DFT results

monoclinic ZrO2 in P21/c, Fe on Zr's site, charge +1, spin 5/2, about C1 symmetry, nucleus: Fe with 6 O at 1.80 to 2.22 Å, part of the defect and with the most spin; DFT-HSE06 (remark: transition-metal guests' couplings missed their lab check; the orbital term is left out, and may be large); isotropic hyperfine constant a of iron-57: -10.5 MHz; ⁵⁷Fe dipolar hyperfine parameter A_dip (A∥ = A_iso + 2A_dip): 2.50 MHz
equilibrium [MoF6(H2O)](aq) + F⁻(aq) ⇌ [MoF7]⁻(aq) + H2O; PBE0-D3(BJ)/SMD//B3LYP-D4 with no outer waters (remark: the same calculation in ωB97M-V/SMD missed its lab check; the method's mean absolute error on like measurements is 8.8 log units); log10 of the complex formation constant at 25 °C: 23.3
Mo(110) (clean surface), reaction Mo(C6H6)2 → C12H11Mo* + H* (by C-H scission) at a full inhibitor layer of acetic acid (bound by AcOH → C2H3O* + O* + ½ H2; 3.9 per nm²), A = 1.54 nm² per cell; r2SCAN+rVV10; atoms-in-molecules (AIM) charge of the reacting Mo atom at the transition state: 0.54 e; atoms-in-molecules (AIM) charge of the reacting C atom at the transition state: -0.38 e; atoms-in-molecules (AIM) charge of the reacting H atom at the transition state: -0.18 e
wurtzite GaN with Zn on 8.33% of the cation sites and Hf on 8.33% of the cation sites, stress-free, one quasi-random Ga40Zn4Hf4N48 cell; DFT-HSE06 (remark: not checked against measurements); ε⊥(0) relative to c at fixed strain: 9.81; clamped static relative permittivity along the c axis: 12.37
Si(001)-2x1:H, reaction SiHCl(g) + H* → SiH2Cl* (insertion in a surface bond) at a surface Ge atom next to Si, A = 2.36 nm² per surface cell; HSE06-D3(BJ)//r2SCAN+rVV10 (remark: not checked against measurements; a lower path may exist); Ea from the adsorbed state: 0.33 eV; ETS relative to separated reactants: -0.75 eV; Ea,rev: 2.00 eV
isolated slab with 8 metal-atom layers built from bulk non-polar Pbcn HfO2 in the (101) orientation, hkl in the 4.9 × 5.7 × 5.2 Å cell setting, 3 H2O/41 Å² adsorbed on each face; LDA on r2SCAN+rVV10 geometries (remark: not checked against measurements); energy with respect to the bulk monoclinic (P21/c) phase and isolated H2O at 0 K: 54.9 meV per cation; ΔE_bulk of the parent phase relative to the m-phase (P21/c): 184.9 meV per cation
SiO2 (amorphous, surface OH: 4.1 nm⁻²), band of the bend of OH bonded to Si (mixed with the antisymmetric Si-O stretch of OH bonded to Si; the 3rd highest in wavenumber of 4 such; one mode per cell) at the reacting site before the step O-H* + HfCl4 → O-HfCl3* + HCl, in-plane cell area of 1.5 nm²; rev-vdW-DF2 (remark: such values missed their lab check in r2SCAN+rVV10; one small patch, and a learned potential made the glass); wave number (harmonic): 939 cm⁻¹
gas-phase reaction In(OiPr)3 → In(OiPr)2 + OiPr; ωB97M-V//PBE0-D3(BJ) (remark: not checked against measurements); bond dissociation enthalpy (BDE) at 298 K: 305.3 kJ/mol; reaction Gibbs free energy at 298 K and 1 bar: 245 kJ/mol; reaction Gibbs free energy at 500 K and 1 bar: 201 kJ/mol; reaction Gibbs free energy at 700 K and 1 bar: 157 kJ/mol